Calculated properties

AlScLu₂O₆ (I4/m, no. 87), at p = 4 GPa / DFT (r2SCAN) / lattice constant a 5.325 Å / lattice constant c 7.578 Å / density 8.003 g/cm³ / mean distance to the nearest neighbour 1.956 Å
PtIrGe₂ (Pmn2₁, no. 31), at p = 12 GPa / DFT (LDA) / density of states within about 0.2 eV of the Fermi level 0.145 states/eV per atom